Q: What does GFN1-xTB (tight binding) give for cubic Cu7Ge in Fm-3m, #225?
A: The B0 is 76 GPa.

Q: What does GGA-PBEsol give for tetragonal AgBO2 in I-42d, #122?
A: The B0 is 208 GPa.